DFT results

According to r2SCAN, LaGdSiO5 in P21/c has a magnetization M of 0.0 Bohr magnetons per atom.
At the r2SCAN level, Ru2AlGe in Fm-3m shows a magnetization M of 0.0 Bohr magnetons per atom.